Calculations on niobium monophosphide (P-6m2, hexagonal) with PBE yield a lowest optical phonon at the zone centre (negative if imaginary) of 324.0 cm⁻¹.
With PBE, we obtain for ordered InP0.5As0.25Sb0.25 (Amm2, orthorhombic) a lowest optical phonon at the zone centre (negative if imaginary) of 36.93 cm⁻¹.
With PBE, we obtain for ordered In0.5Al0.5Sb (P-4m2, tetragonal) (-0.75% (001) biaxial strain) a lowest optical phonon at the zone centre (negative if imaginary) of 51.15 cm⁻¹.
With MEAM (force field), we obtain for Al7 Ni1 (I4/mmm, tetragonal) a lowest optical phonon at the zone centre (negative if imaginary) of 130.0 cm⁻¹.
With Stillinger-Weber (force field), we obtain for ordered Cd0.75Zn0.25S0.75Se0.25 (Pm, monoclinic) a lowest optical phonon at the zone centre (negative if imaginary) of 88.72 cm⁻¹.
Calculations on Ag2 O6 Sb1 Ta1 (R-3, rhombohedral) with PBE yield a lowest optical phonon at the zone centre (negative if imaginary) of 71.41 cm⁻¹.
With PBEsol, we obtain for SnSi4C5 (P3m1) (+0.8% biaxial strain in the (0001) plane) a lowest optical phonon at the zone centre (negative if imaginary) of 102.7 cm⁻¹.
Calculations on Na2 Nb1 O6 V1 (Fm-3m, cubic) with PBEsol yield a lowest optical phonon at the zone centre (negative if imaginary) of -318.1 cm⁻¹.
With r²SCAN, we obtain for Nb2CIn MAX phase (P63/mmc) a lowest optical phonon at the zone centre (negative if imaginary) of 67.63 cm⁻¹.
With PBEsol, we obtain for rock-salt barium monotelluride (uniaxial ε_[111] = -4.5%, ε⊥ = 0) a lowest optical phonon at the zone centre (negative if imaginary) of 101.3 cm⁻¹, a mean electronic relative permittivity of 6.636 and a long-wavelength refractive index (mean over directions) of 2.576. Measurements on unstrained BaTe (Fm-3m) find a refractive index of 2.44 (at 589 nm). Measurements on unstrained BaTe (rock-salt, Fm-3m) find an electronic permittivity of 5.66.
With PET-OMat-S (machine-learned potential), we obtain for I6 Na1 Pt1 Rb1 (F-43m, cubic) a lowest optical phonon at the zone centre (negative if imaginary) of -68.86 cm⁻¹.
With PBE+D3(BJ), we obtain for Se4 Sn1 Ta1 (P-6m2, hexagonal) a lowest optical phonon at the zone centre (negative if imaginary) of 23.35 cm⁻¹.
With PBEsol, we obtain for a freestanding sheet of S1 Se1 W1 (+2% in-plane uniaxial strain perpendicular to the shortest lattice vector) a lowest optical phonon at the zone centre (negative if imaginary) of 109.4 cm⁻¹.
With PBE, we obtain for WVSe4 (Cmmm) a lowest optical phonon at the zone centre (negative if imaginary) of -30.70 cm⁻¹.
With GFN1-xTB (tight binding), we obtain for wurtzite SiGe (P63mc) (+3% biaxial strain in the (0001) plane) a lowest optical phonon at the zone centre (negative if imaginary) of 64.15 cm⁻¹.
With PET-OMAD-S (machine-learned potential), we obtain for K2InBiI6 (Fm-3m) a lowest optical phonon at the zone centre (negative if imaginary) of -55.23 cm⁻¹.
With PET-MAD-S 1.6 (machine-learned potential), we obtain for O8 Sc2 Ta1 V1 (I-4, tetragonal) a lowest optical phonon at the zone centre (negative if imaginary) of 90.29 cm⁻¹.
Calculations on HfZrO4 (P-4m2) (+4.5% shear strain between [001] and [110]) with MACE-MPA-0+D3(BJ) (machine-learned potential) yield a lowest optical phonon at the zone centre (negative if imaginary) of 84.46 cm⁻¹.
Calculations on hafnium(III) nitride (P63/mmc, hexagonal) (at 10 GPa) with PET-OMAD-S (machine-learned potential) yield a lowest optical phonon at the zone centre (negative if imaginary) of 132.4 cm⁻¹.
With PBE+D3, we obtain for Li3OCl (Pm-3m) a lowest optical phonon at the zone centre (negative if imaginary) of 151.2 cm⁻¹.
With PBEsol, we obtain for α-cristobalite silicon(IV) oxide (+1.5% (001) biaxial strain) (remark: doubtful) a lowest optical phonon at the zone centre (negative if imaginary) of 22.90 cm⁻¹.
Calculations on ordered In0.5Ga0.5Te (P4/mmm, tetragonal) with RPBE yield a lowest optical phonon at the zone centre (negative if imaginary) of -44.32 cm⁻¹.
With SevenNet-0+D3(BJ) (machine-learned potential), we obtain for ordered AlP0.25Sb0.75 (P-4m2, tetragonal) a lowest optical phonon at the zone centre (negative if imaginary) of 49.87 cm⁻¹.
Calculations on Ag1 H4 Li3 (R-3m, rhombohedral) with SevenNet-l3i5+D3(BJ) (machine-learned potential) yield a lowest optical phonon at the zone centre (negative if imaginary) of -298.1 cm⁻¹.
With MACE-MPA-0+D3(BJ) (machine-learned potential), we obtain for ordered AlAs0.5Sb0.5 (R3m, rhombohedral) a lowest optical phonon at the zone centre (negative if imaginary) of 59.28 cm⁻¹.
Calculations on ordered Mg0.5Hg0.5S0.75Se0.25 (P3m1, trigonal) with SevenNet-l3i5 (machine-learned potential) yield a lowest optical phonon at the zone centre (negative if imaginary) of 24.89 cm⁻¹.
With PET-MAD-S 1.6 (machine-learned potential), we obtain for ordered Cd0.5Zn0.5WO4 (P2, monoclinic) a lowest optical phonon at the zone centre (negative if imaginary) of 64.00 cm⁻¹.
With PET-OMat-S (machine-learned potential), we obtain for Mn1 Ni2 (I4/mmm, tetragonal) a lowest optical phonon at the zone centre (negative if imaginary) of 181.2 cm⁻¹.
Calculations on trigonal tellurium (at 4.5 GPa) with PBE+rVV10L yield a lowest optical phonon at the zone centre (negative if imaginary) of 79.38 cm⁻¹.
Calculations on CrMoO6 (P4/mmm) with SevenNet-0 (machine-learned potential) yield a lowest optical phonon at the zone centre (negative if imaginary) of -477.1 cm⁻¹.
With MACE-MPA-0 (machine-learned potential), we obtain for Cs2 Ga1 I6 Li1 (P4/mmm, tetragonal) a lowest optical phonon at the zone centre (negative if imaginary) of -95.65 cm⁻¹.
With PBEsol, we obtain for Cu2 Sc1 (I4/mmm, tetragonal) (at 5 GPa) a lowest optical phonon at the zone centre (negative if imaginary) of 179.4 cm⁻¹.